Computed values

AlRu (No. 221), under uniaxial strain perpendicular to (100), in-plane lattice parameters fixed by RPBE (remark: the structure may change to another form before the highest stress; past the first instability in r2SCAN) → true tensile stress (at 24% tensile strain) 31.8 GPa, true tensile stress (at 27% tensile strain) 31.7 GPa, true tensile stress (at 30% tensile strain) 31.6 GPa, true tensile stress (at 33% tensile strain) 31.8 GPa, true tensile stress (at 36% tensile strain) 32.3 GPa, true tensile stress (at 39% tensile strain) 32.9 GPa
dehydrated a-SiO<sub>2</sub> (1.4 free OH nm⁻², strained and exposed Si), methylsilane adsorbed, 1.45 nm² supercell by r2SCAN+rVV10 (remark: not checked against measurements; one patch of a glass that a learned potential made; the slab has a lower form) → molecular adsorption energy (negative if bound) -0.41 eV
gas-phase dissociative electron attachment e⁻ + SiF2(NEtMe) → SiF2⁻ + NEtMe by CCSD(T)//ωB97X-D3(BJ) (remark: not checked against measurements) → thermochemical threshold energy at 0 K 1.78 eV
one rhenium atom on free-standing monolayer 1H-MoS<sub>2</sub> with one molybdenum vacancy by RPBE on r2SCAN+rVV10 geometries (remark: the same calculation in r2SCAN+rVV10 missed its lab check) → energy relative to an adatom on the pristine sheet (at its deepest site) -11.06 eV
the gas-phase dissociation InF3(py)⁻ → InF2(py)⁻ (as loosely held pieces) + F, py: pyridine by ωB97M-V//ωB97X-D3(BJ) (remark: not checked against measurements) → dissociation energy at 0 K 3.59 eV
the gas-phase ligand exchange Pt(acac)2 + SiH2Cl2 → Pt(acac)Cl + SiH2ClOC(CH3)(CHC(CH3)(O)), acac: acetylacetonate by ωB97M-V//ωB97X-D3(BJ) (remark: not checked against measurements) → transition-state enthalpy at 298 K (relative to the separated reactants, singlet path, step 1 of 2) 104.8 kJ/mol
monoclinic ZrO<sub>2</sub>, germanium at the zirconium position (Ge<sub>Zr</sub>) by DD-RSH-CAM → lowest stable charge -2 e
Pca2₁ Hf<sub>0.5</sub>Zr<sub>0.5</sub>O<sub>2</sub> with 12.5% In on cation sites, compensated by vacancies on 3.12% of O sites, no applied stress, one quasirandom Hf<sub>14</sub>Zr<sub>14</sub>In<sub>4</sub>O<sub>62</sub> supercell, lowest-energy route found for polarity inversion of 32 f.u., path unconstrained by r2SCAN (remark: not checked against measurements) → switching barrier 25.4 meV per formula unit
interstitial O in non-crystalline In-Ga oxide of metal ratio In:Ga = 1:1, at a site where it rests at charge 0 as a peroxide ion, with O bonded to Ga at 1.93 Å, and O bonded to Ga at 1.87 Å, Ga at 1.91 Å by DD-PBE0 (remark: a learned potential made the glass; not checked against measurements, and a related check on crystals missed; one site in one model) → transition level below conduction band (0/-2) 1.37 eV, transition level above valence band (0/-2) 2.20 eV
Zn/Hf co-substituted wurtzite AlN with cation-site fractions of 8.33% Zn and 8.33% Hf, (0001) layer biaxially strained by +3%, one quasi-random Al<sub>40</sub>Zn<sub>4</sub>Hf<sub>4</sub>N<sub>48</sub> structure, one polar domain by r2SCAN+rVV10 (remark: this method missed its lab check) → piezoelectric constant d33,f of a clamped film (along its normal) 10.58 pm/V
gaseous TeOCl2⁺, doublet, cation of: dichlorooxotellurium by ωB97X-D3(BJ) → harmonic wavenumber (mode 1 of 6 in ascending order) 138 cm-1, harmonic wavenumber (mode 2 of 6 in ascending order) 150 cm-1, harmonic wavenumber (mode 3 of 6 in ascending order) 189 cm-1, harmonic wavenumber (mode 4 of 6 in ascending order) 442 cm-1, harmonic wavenumber (mode 5 of 6 in ascending order) 449 cm-1, harmonic wavenumber (mode 6 of 6 in ascending order) 659 cm-1
CH<sub>2</sub>NH adsorbed on the Mo(110) surface by rev-vdW-DF2 (remark: this method missed its lab check) → adsorption energy (negative if bound) -2.66 eV, formation energy (against CH4(g), NH3(g) and H2(g)) -0.26 eV